{"compound": "Cd1 Cl4 Li2", "space_group": "No. 11", "system": "compare: mixture", "method": "PBE", "PBE band gap [eV]": 3.85}
{"compound": "B6 Ta2 Zr1", "space_group": "No. 194", "system": "compare: mixture", "method": "PBE", "PBE band gap [eV]": 0.00}